Crystal	Space group	System	Functional	Remark	Result
HfMn2O6	P-31m	-	r2SCAN	not the ground state	cell volume per atom 10 A^3/atom
CdSe4SnZn	I-4	+2% biaxial strain in the (001) plane, other dimensions held	PBEsol	-	calculated bandgap energy 0.8 eV